First-principles data

formula  symmetry  system  method  remark  density of states N(E) averaged over approximately EF ± 0.2 eV [states/eV per atom]
Zr₃N₂  R3m, no. 160  (112̄0) face, 8.0 Å thick  PBEsol  -  0.793
Ag₄Sn  I4/m, no. 87  (1 1 0) face, 9.2 Å thick  r2SCAN  -  0.290
InAuCuBi  P3m1  (11-20) surface, 4.3 Å film  HSE06  doubtful  0.468
In3PSb2  P-3m1  (11-20) surface, 6.0 Å film  r2SCAN  -  0.440